Computed values

| Crystal | Space group | System | Functional | Work function φ [eV] |
|---|---|---|---|---|
| ordered Ga0.5Al0.5Sb | No. 8 | (010)-oriented surface, 8.4 Å slab | r2SCAN meta-GGA | 4.64 |
| Ti-Mo compound TiMo | No. 65 | (010)-oriented surface, 11.7 Å slab | DFT (PBE) | 4.57 |
| Ta-V-Ru compound TaVRu2 | No. 123 | (110)-oriented surface, 4.1 Å slab | rSCAN | 4.62 |
| AlB2N2P | Imm2 | (100) surface, 7.7 Å film | DFT (PBEsol) | 4.51 |
| vanadium niobium carbide VNbC2 | No. 166 | (10-10)-oriented surface, 3.6 Å slab | DFT (PBEsol) | 3.75 |
| potassium copper manganese sulfide KCuMnS2 | No. 119 | (100)-oriented surface, 5.8 Å slab | DFT (PBEsol) | 3.76 |
| Ti2CN | No. 123 | (110)-oriented surface, 8.6 Å slab | DFT-LDA | 3.78 |
| Co-Al compound Co3Al | No. 221 | (111)-oriented surface, 6.1 Å slab | DFT (PBEsol) | 4.91 |